DFT results

[DFT (PBEsol)] Zn4Cu2Ag (I4/mmm, no. 139): K0 = 116 GPa